Within r2SCAN+rVV10, Rb$_5$YO$_4$ (Pmmn, #59) is found to have a m$_e$* of 0.48 m_e.
CaAl$_2$Se$_4$ (I422, #97) was studied in r2SCAN+rVV10, where its m$_e$* equals 0.43 m_e.
Pb2HgNpO8 (Cmmm) was studied in r²SCAN, where its m$_e$* equals 1.50 m_e.
neodymium oxycarbonate (Cmcm, #63) was studied in r²SCAN, where its m$_e$* equals 1.00 m_e.
Cd2ZrF8 (I-42m) was studied in r²SCAN, where its m$_e$* equals 0.59 m_e.
Within r²SCAN, CsRb$_2$F$_3$ (Immm, #71) is found to have a m$_e$* of 0.46 m_e.
Within r²SCAN, AcCuOsO6 (P1) is found to have a m$_e$* of 4.10 m_e.
ScOBr (Pmmn) was studied in r2SCAN+rVV10, where its m$_e$* equals 1.80 m_e.
Li2SeO4·H2O (P21) was studied in r²SCAN, where its m$_e$* equals 0.73 m_e.
Within r²SCAN, Rb2AlF5 (P4/mmm) is found to have a m$_e$* of 0.64 m_e.
ScPoBr (Pmmn) was studied in r2SCAN+rVV10, where its m$_e$* equals 1.00 m_e.
K$_2$Sc$_2$SnS$_6$ (C2/m, #12) was studied in r2SCAN+rVV10, where its m$_e$* equals 0.72 m_e.
PuBe$_4$H$_{12}$ (Im$\bar{3}$, #204) was studied in r²SCAN, where its m$_e$* equals 2.10 m_e.
Within r²SCAN, Rb$_2$Na$_2$OsO$_6$ (C2/m, #12) is found to have a m$_e$* of 1.80 m_e.
Within r2SCAN+rVV10, Ag$_4$BiF$_7$ (C2/m, #12) is found to have a m$_e$* of 1.00 m_e.
Within r2SCAN+rVV10, copper tungsten selenide (P$\bar{4}$2m, #111) is found to have a m$_e$* of 0.94 m_e.
gallium(III) sulfide (C2/m, #12) was studied in r2SCAN+rVV10, where its m$_e$* equals 0.30 m_e.
Sn$_4$(C$_2$O$_4$)(PO$_4$)$_2$ (P2$_1$/c, #14) was studied in r²SCAN, where its m$_e$* equals 13.00 m_e.
Within r²SCAN, Ba2HgSn (Fm-3m) is found to have a m$_e$* of 0.15 m_e.
GdLu$_7$O$_{12}$ (I2$_1$2$_1$2$_1$, #24) was studied in r²SCAN, where its m$_e$* equals 0.49 m_e.
CaCu$_2$O$_4$ (Pmna, #53) was studied in r²SCAN, where its m$_e$* equals 1.60 m_e.
Within r2SCAN+U, MnVO(PO$_4$) (P$\bar{1}$, #2) is found to have a m$_e$* of 12.00 m_e.
Ba$_2$Sr$_3$CaTe$_6$ (C2/m, #12) was studied in r2SCAN+rVV10, where its m$_e$* equals 0.37 m_e.
Within r2SCAN+U+rVV10, NiMn5Br12 (C2/m) is found to have a m$_e$* of 36.00 m_e.
Within r2SCAN+U+rVV10, NpTiCl$_6$ (C2/m, #12) is found to have a m$_e$* of 1.60 m_e.
YBiTeO6 (P-31c) was studied in r²SCAN, where its m$_e$* equals 0.66 m_e.
Within r²SCAN, YMgInS4 (Imma) is found to have a m$_e$* of 0.23 m_e.
Cs$_2$TlIrCl$_6$ (Fm$\bar{3}$m, #225) was studied in r2SCAN+rVV10, where its m$_e$* equals 0.51 m_e.
ZnInAsTe (R3m, #160) was studied in r2SCAN+rVV10, where its m$_e$* equals 0.06 m_e.
β-Zn$_2$(SeO$_3$)Cl$_2$ was studied in r2SCAN+rVV10, where its m$_e$* equals 2.20 m_e.
Within r²SCAN, RbHo2Cu3S5 (Cmcm) is found to have a m$_e$* of 0.68 m_e.
Tl2UI4Br2 (C2/m) was studied in r2SCAN+U, where its m$_e$* equals 7.40 m_e.